{"compound": "intermetallic ScGaAl", "space_group": "#187", "method": "SCAN", "calculated energy gap [eV]": 0.00}
{"compound": "CsRbPb2Cl6 (cesium rubidium lead chloride)", "space_group": "#31", "system": "using the CsRbPb2Br6 cell parameters", "method": "DSH", "calculated energy gap [eV]": 5.62}
{"compound": "ZnTe", "space_group": "P6422", "method": "hybrid DFT (HSE06)", "calculated energy gap [eV]": 1.33, "expt.": "ZnTe (phase not stated): band gap = 2.25 eV (direct, mainly room-temperature values)"}
{"compound": "LiAsF6", "space_group": "#225", "method": "hybrid DFT (HSE06)", "calculated energy gap [eV]": 8.06}
{"compound": "ZnAsS3", "space_group": "#12", "system": "+1% (001) biaxial strain", "method": "DD-r2SCANH", "calculated energy gap [eV]": 2.92}
{"compound": "AgCuIn2S4", "space_group": "I-4", "method": "DFT (LDA)", "calculated energy gap [eV]": 0.00}
{"compound": "Cu2MnSiSe4", "space_group": "#121", "method": "LDA (VWN)", "calculated energy gap [eV]": 0.29}
{"compound": "YBO3", "space_group": "#11", "method": "r2SCANh", "calculated energy gap [eV]": 5.95}
{"compound": "TaW3Mo3Al", "space_group": "R3", "method": "HISS", "calculated energy gap [eV]": 0.00}
{"compound": "CdIn2SiN4", "space_group": "#121", "system": "under an applied pressure of 10 GPa", "method": "DD-RSH-CAM", "calculated energy gap [eV]": 2.05}
{"compound": "InGa5TlSb7 (indium gallium thallium antimonide)", "space_group": "#160", "method": "DFT (LDA)", "calculated energy gap [eV]": 0.00}
{"compound": "V2Cr3", "space_group": "I4/mmm", "system": "+1% biaxial strain in the (110) plane, other dimensions held", "method": "DFT-PBEsol", "calculated energy gap [eV]": 0.00}